First-principles data

Q: What does PBEsol give for ordered Ta<sub>0.5</sub>Nb<sub>0.5</sub>Sb in No. 44 (-1.6% (100) biaxial strain)?
A: The energy relative to the unstrained cell is 4.787 meV/atom and the mean in-plane stress, positive in tension is -2.390 GPa.

Q: What does PET-MAD-S 1.6 (machine-learned potential) give for BHfNTi in No. 160 (+1% biaxial (0001) strain at constant perpendicular cell length)?
A: The energy relative to the unstrained cell is 3.785 meV/atom and the mean in-plane stress, positive in tension is 5.016 GPa.

Q: What does PET-OMat-S+D3(BJ) (machine-learned potential) give for ordered ZnSe<sub>0.5</sub>Te<sub>0.5</sub> in No. 156 (+3% (0001) biaxial strain)?
A: The energy relative to the unstrained cell is 15.41 meV/atom and the mean in-plane stress, positive in tension is 3.048 GPa.

Task: estimate the MACE-MPA-0 (machine-learned potential) result for Au<sub>3</sub>Ni<sub>3</sub>Sn<sub>2</sub> in No. 166 (+1% (10-10) biaxial strain).
Answer: energy relative to the unstrained cell 0.868 meV/atom and mean in-plane stress, positive in tension 0.857 GPa

Q: What does PET-OMAD-S (machine-learned potential) give for AlNaTe<sub>2</sub> in No. 140 ([100] axis strained uniaxially by +4.5%)?
A: The energy relative to the unstrained cell is 1.163 meV/atom and the uniaxial stress, positive in tension is 0.320 GPa.

Q: What does PET-MAD-S 1.6 (machine-learned potential) give for Ba2OI2 in Ibam (-1.5% biaxial strain in the (001) plane)?
A: The energy relative to the unstrained cell is 2.567 meV/atom and the mean in-plane stress, positive in tension is -0.779 GPa.

Task: estimate the MACE-MPA-0 (machine-learned potential) result for ClNi<sub>2</sub>P in No. 115 (+2% (001) biaxial strain).
Answer: energy relative to the unstrained cell 2.967 meV/atom and mean in-plane stress, positive in tension 1.441 GPa

Task: estimate the SevenNet-0 (machine-learned potential) result for ordered Ge<sub>1.5</sub>Si<sub>1.5</sub>N<sub>4</sub> in No. 5 (-1.6% (001) biaxial strain).
Answer: energy relative to the unstrained cell 7.920 meV/atom and mean in-plane stress, positive in tension -7.619 GPa

Q: What does vdW-DF-C09 give for C<sub>2</sub>NbSc in No. 166 (+0.5% (0001) biaxial strain) (remark: doubtful: it includes the strain energy of another functional's geometry)?
A: The energy relative to the unstrained cell is 3.205 meV/atom.

Task: estimate the PET-OMAD-S (machine-learned potential) result for SnSi5 in P3m1 (+1.2% biaxial strain in the (0001) plane).
Answer: energy relative to the unstrained cell 3.141 meV/atom and mean in-plane stress, positive in tension 1.843 GPa

Task: estimate the MACE-MPA-0 (machine-learned potential) result for niobium monophosphide in No. 109 (+1% (001) biaxial strain).
Answer: energy relative to the unstrained cell 3.748 meV/atom and mean in-plane stress, positive in tension 3.789 GPa

Task: estimate the PBEsol result for Sr3Hf2SnO9 in P-3m1 (+0.8% biaxial strain in the (0001) plane).
Answer: energy relative to the unstrained cell 1.482 meV/atom and mean in-plane stress, positive in tension 2.380 GPa

Task: estimate the GFN1-xTB (tight binding) result for Ga5P3As2 in R3m (+1% uniaxial strain along [0001]).
Answer: energy relative to the unstrained cell 0.775 meV/atom and uniaxial stress, positive in tension 1.071 GPa

Task: estimate the rigid-ion Morse (force field) result for scandium orthoaluminate in No. 161 (-1.6% (0001) biaxial strain).
Answer: energy relative to the unstrained cell 8.045 meV/atom and mean in-plane stress, positive in tension -8.159 GPa

Task: estimate the rev-vdW-DF2 result for aluminium thiophosphate in No. 112 (+1% (001) biaxial strain).
Answer: energy relative to the unstrained cell 0.896 meV/atom and mean in-plane stress, positive in tension 0.593 GPa

Task: estimate the r2SCAN result for Pb5S4Se in C2/m (+3% biaxial strain in the (001) plane).
Answer: energy relative to the unstrained cell 15.28 meV/atom and mean in-plane stress, positive in tension 2.928 GPa